First-principles data

Crystal; Symmetry; Case; Method; Remark; Result
MgO; Fm-3m; Ga on Mg's site next to Na on Mg's site, charge 0, atom: Ga with 6 O at 2.00 to 2.07 Å, part of the defect; HSE06 ΔSCF on r2SCAN geometries; such values missed their lab check, which had only other elements; Ga 2p core-level binding energy shift relative to substitutional Ga on the Mg site in charge state +1 -0.42 eV
BP; F-43m; in shear on (111) along [11-2], other stresses relaxed; RPBE; "the same calculation in r2SCAN missed its lab check; another distortion may set in much earlier; the crystal gives way abruptly"; ideal shear strength τ_max (first peak of true stress vs. strain) 26.4 GPa
amorphous In-Ga-Zn oxide (In:Ga:Zn = 2:1:3); -; "O atom (bonded to 1 In and 3 Zn; 3.48 Å from the defect) at an O vacancy with one H 2.6 Å away (charge -1; as H on metal; the missing O was bonded to 3 In and 1 Zn; the metals nearest to the vacant site are In at 1.8 Å, Zn at 2.3 Å, In at 2.3 Å, In at 2.6 Å and Zn at 2.8 Å)"; r2SCAN; "such values missed their lab check; a learned potential made the glass; it may ionize in a larger cell; metals trap two of the electrons, and in HSE06 such forms are almost never as stable as charge +1"; "¹⁷O C_Q -2.52 MHz; quadrupolar asymmetry 0.31"
As DB (backed by 2 Ga) near the Al2O3/GaAs(001) interface (As-terminated GaAs); -; 0.7 Å into the GaAs from interface 1, the upper As-terminated (001) face of GaAs against Al2O3, total charge -1, reaction: As-H + H in a bond of the channel → bare As + H2; HSE06; "one path at one site in one model; the bonds that change differ from those named; the H2 is bound to the site; an end point may not be fully relaxed; more than one step, with one saddle converged; not checked against measurements"; energy of the transition state relative to the neutral dangling bond alone, H2 in the gas and an electron at the conduction edge of GaAs 0.06 eV
amorphous phase of In-Ga-Zn-O with 5:1:3 cation stoichiometry; -; "O atom (bonded to 3 In and 1 Zn; 3.84 Å from the defect) at an O vacancy (charge +2; the missing O was bonded to 2 In and 2 Zn; nearest metals In at 2.1 Å, Zn at 2.2 Å, In at 2.6 Å, Zn at 2.8 Å and In at 3.4 Å)"; r2SCAN; "such values missed their lab check; a learned potential made the glass"; "¹⁷O C_Q -2.26 MHz; quadrupolar asymmetry 0.64"
In-Zn-O in the amorphous phase (In:Zn at. ratio 1:5); -; O atom (bonded to 2 In and 2 Zn at 2.02 to 2.23 Å), defect-free, quenched sample 4; r2SCAN with semicore states; "such values missed their lab check; a learned potential made the glass"; ¹⁷O C_Q 2.32 MHz
a-HfO2 with OH coverage of 6.7 nm⁻²; -; "surface Hf atom (bonded to 6 O, and to Cl of the adsorbate; 1.3 Å below the adsorbate-free surface's top heavy atom) beside reacted GeCl4 (split into Cl3Ge (on O) and Cl (on Hf)), coverage 0.84 per nm²"; PBEsol ΔSCF on r2SCAN+rVV10 geometries; "its lab check passed, but had no case like this; one small patch, and a learned potential made the glass; other products may be lower; less sure for a transition metal in a compound"; XPS chemical shift of Hf 4f7/2 from the substrate component 0.80 eV
CHOH* on CH2CHCHCH2-precovered Ru(0001), 2.0 CH2CHCHCH2 nm⁻²; -; 1.02 nm² cell; r2SCAN+rVV10//rev-vdW-DF2; "the same calculation in rev-vdW-DF2 missed its lab check on clean surfaces; an adsorbed state may be short-lived"; "formation energy referenced to gas-phase CH4, H2O and H2 1.41 eV; adsorption energy penalty vs. the clean surface (positive = weaker binding) 0.22 eV"
Cu; Fm-3m; free-standing 1.14 nm thick (110) film, 9 atomic layers, with 5.5 O atoms/nm² adsorbed in an ordered layer on the top face, 300 K, current along [1-10]; PBEsol on rescaled r2SCAN geometries; not checked against measurements; "G_ball/W (ΔE_F = -0.2 eV) 8.62 G₀/nm; G_ball/W (ΔE_F = -0.1 eV) 8.88 G₀/nm; G_ball/W (ΔE_F = +0.1 eV) 10.6 G₀/nm; G_ball/W (ΔE_F = +0.2 eV) 10.1 G₀/nm"
monoclinic ZrO2; P21/c; substitutional manganese impurity at the zirconium site (MnZr), charge +1, spin 2, about C1 symmetry, nucleus: O with 1 Mn at 2.05 Å and 3 Zr at 2.16 to 2.48 Å, 2.05 Å from the atom with the most spin; PBEsol on HSE06 geometries; -; "isotropic hyperfine interaction with the oxygen-17 nucleus 0.13 MHz; anisotropic ¹⁷O hyperfine coupling constant b (A∥ = a + 2b) 1.67 MHz; oxygen-17 quadrupole coupling constant (QCC) -2.92 MHz; integrated spin magnetization in the atom's Voronoi volume 0.025 electrons"
amorphous phase of La2O3; -; reaction La-O + H2 → La-H + H-O of one molecule with one La-O bond, at one 2.39 Å bond picked for a low transition state and for a low product, with the attacked La bonded to 6 O, and the leaving O to 3 La at angles of 105° and 106° to the bond; rev-vdW-DF2 on r2SCAN+rVV10 geometries; "the same calculation in r2SCAN+rVV10 missed its lab check on reaction energies; a learned potential made the glass; other bonds change too; the search is unsure in glasses with a metal; the attacked bond doesn't fully break"; product-state energy with the free molecule plus empty glass as the zero of energy (negative = more stable) -0.68 eV
ScF3(100) (6-fold coordinated site); -; reaction Sc(NMe2)2* + F* + Ga(NMe2)3(g) → Sc(NMe2)3* + GaF(NMe2)2(g) at a top Sc atom (originally bonded to 6 F), 1.62 nm² cell; r2SCAN+rVV10; "not checked against measurements; a state may be metastable"; reaction energy of ligand uptake 1.39 eV
InP(110) surface carrying 2.0 adsorbed oxygen atoms per nm², with no adsorbates beforehand; -; removal of one surface atom as In(g), 1.47 nm² cell; RPBE//r2SCAN+rVV10; "not checked against measurements; a rebuilt layer, which a real surface needn't reach; an upper bound"; removal energy at the easiest site found, with any ligands taken from the surface 4.33 eV
free-standing (110) film of 10 cation layers cut from zinc blende (F-43m) ZnO; -; indexed on a 4.5 × 4.5 × 4.5 Å cell, 2×2 cell, with 6 H2O taken up on each face per 58 Å² cell; r2SCAN on r2SCAN+rVV10 geometries; not checked against measurements; "energy with respect to bulk wurtzite (P63mc) and gas-phase H2O at 0 K -105.8 meV per cation; energy of the parent crystal relative to bulk wurtzite (P63mc) 17.6 meV per cation"
amorphous phase of In-Ga-Zn-O with 2:1:2 cation stoichiometry; -; "O atom (bonded to 1 Ga and 3 Zn; 2.77 Å from the defect) at an O vacancy holding one H (charge -1; as H on metal; the missing O was bonded to 1 In, 1 Ga and 1 Zn; nearest metals Ga at 1.8 Å, Zn at 1.9 Å, Zn at 2.5 Å, In at 2.7 Å and Ga at 3.6 Å)"; r2SCAN; "not checked against measurements; a learned potential made the glass; it may ionize in a larger cell; metals trap two of the electrons, and in HSE06 such forms are almost never as stable as charge +1; without the cell's charged background, about 0.2 eV higher per unit of positive charge; with the core hole its sign may differ"; "O 1s binding energy shift in the initial-state approximation, relative to the O mean in the pristine film 0.08 eV; initial-state contribution to the O 1s binding energy shift, referenced to the same atom with no defect present -0.40 eV"
ordered Hf0.5Zr0.5O2; Pc; complex of a substitutional aluminum impurity at the hafnium site and a substitutional tantalum impurity at the hafnium site (AlHf–TaHf), polar orthorhombic phase, Hf and Zr in alternate (001) planes, charge +1, spin 1/2, about C1 symmetry, nucleus: Zr with 7 O at 2.01 to 2.37 Å, 2.37 Å from the atom with the most spin; DD-PBE0 on HSE06 geometries; "the isotropic part is numerically unsure by about 3 MHz; the isotropic part lacks core polarization"; a_iso(⁹¹Zr) 4.04 MHz